Calculated properties

PET-MAD-S 1.6 (machine-learned potential) predicts that Mg6STe5 (P3m1) has a lowest optical phonon frequency at Γ (imaginary shown as negative) of 18.93 cm⁻¹.
HSE06 predicts that Au3GeS4 (Pmn21) has a theoretical band-gap energy of 0.00 eV.
r²SCAN gives BaLaFe2O5 (P4/mmm) (no spin) a mean density of states in a window of roughly ±0.2 eV centred on EF of 1.189 states/eV per atom.
r²SCAN gives In5AsSb4 (R3m) (+4.5% biaxial strain in the (0001) plane) a cell volume per atom of 36.1 Å³/atom.
LDA gives hexagonal boron nitride (-1.5% biaxial strain in the (0001) plane) an E_strained − E_unstrained of 15.69 meV/atom and an average of the two in-plane principal stresses (tension taken as positive) of -18.82 GPa.
HSE03 predicts that SrCo2O3 (Cmmm) has a theoretical band-gap energy of 0.00 eV.
PBEsol gives V2TaC2 (C2/c) a cell volume per atom of 10.9 Å³/atom.
r²SCAN gives Pb3CGe2 (Imm2) (at 6 GPa) a cell volume per atom of 24.6 Å³/atom.
LDA predicts that KPdAu3C6N6 (P312) (remark: doubtful: the average over energy may be far from the value at the Fermi level itself, and can even change the other way) has a mean density of states in a window of roughly ±0.4 eV centred on EF of 0.330 states/eV per atom.
r²SCAN gives Zr2Nb4Mo2Si3Ge (C2) a ρ of 7.492 g/cc, a mean nearest-neighbour (NN) spacing of 2.619 Å, an a of 8.821 Å, a lattice constant b of 8.782 Å, a unit-cell parameter c of 5.166 Å and an angle β between the conventional lattice vectors a and c of 90.05 degrees.
r²SCAN gives Mg3S2Se (Cm) a formation energy per atom of -1.59 eV atom⁻¹.
LDA (VWN) gives Fe2ZrSi2 (I4/mmm) a theoretical band-gap energy of 0.00 eV.
PBEsol predicts that Sr2Y2O2S3 (C2/m) has a formation energy per atom of -2.63 eV atom⁻¹.
HSE06 predicts that Ca2ZrPbO6 (P21/c) has a strong optical absorption onset E_onset at 10 μm⁻¹ of 4.418 eV, a reflectance R at λ = 589 nm of 12.49 %, a refractive index at 589 nm of 2.093, an extinction coefficient at 589 nm of 0.000, a refractive index at 193 nm of 2.254 and an extinction coefficient at 193 nm of 0.170.
HSE06 predicts that ZnSiSbAs (I212121) has a theoretical lowest direct band-gap energy E_dir of 1.064 eV.
N12 predicts that VMnIrAu (Pmmm) (remark: doubtful) has a mean density of states in a window of roughly ±0.2 eV centred on EF of 0.580 states/eV per atom, a Fermi-surface average of vF of 3.364 10⁵ m/s, a spin polarization around the Fermi energy of -53.35 % and a largest local spin magnetic moment μ_spin of 2.806 μ_B.